C14H16CoO9 (P-1) was studied in r2SCAN+rVV10, where its total magnetic moment per atom equals 0.0 μB per atom. Within r²SCAN, La4GaN2 (Cmcm) is found to have a total magnetic moment per atom of 0.0 μB per atom. Ba4PS2 (Cmcm, No. 63) was studied in r2SCAN+rVV10, where its total magnetic moment per atom equals 0.0 μB per atom. CaHfIrO6 (P-31c) was studied in r²SCAN, where its total magnetic moment per atom equals 0.0 μB per atom. Ba2Mg6RhZn (R-3m, No. 166) was studied in r²SCAN, where its total magnetic moment per atom equals 0.0 μB per atom. Experiment gives Dy (P63/mmc) a saturation moment per atom of 10.2 μB (extrapolated to 0 K). Within HSE06+D3, hcp Dy (P63/mmc, No. 194) (remark: 4f moments left out) is found to have a total magnetic moment per atom of 0.6 μB per atom. MnRuO4 (I41md) was studied in r2SCAN+U, where its total magnetic moment per atom equals 0.0 μB per atom. Within r²SCAN, FeRh5Ga4 (P4/mmm, No. 123) is found to have a total magnetic moment per atom of 0.0 μB per atom. CeNiBeP2 (I-4m2, No. 119) was studied in r²SCAN, where its total magnetic moment per atom equals 0.2 μB per atom. Within r2SCAN+rVV10, Ba4Te3 (R-3m, No. 166) is found to have a total magnetic moment per atom of 0.0 μB per atom. LaVO3 (P21/c) was studied in r2SCAN+U, where its total magnetic moment per atom equals 0.0 μB per atom. Within r²SCAN, Y3Al2 (P42/mnm, No. 136) is found to have a total magnetic moment per atom of 0.0 μB per atom. BaSr2Al2 (Cmc21, No. 36) was studied in r2SCAN+rVV10, where its total magnetic moment per atom equals 0.0 μB per atom. Within r2SCAN+rVV10, Na2CePuSe4 (P2/m, No. 10) is found to have a total magnetic moment per atom of 0.8 μB per atom. Within r2SCAN+rVV10, NaBaH (P4/nmm, No. 129) is found to have a total magnetic moment per atom of 0.0 μB per atom. Rb6ReP4 (P63mc, No. 186) was studied in r2SCAN+rVV10, where its total magnetic moment per atom equals 0.0 μB per atom.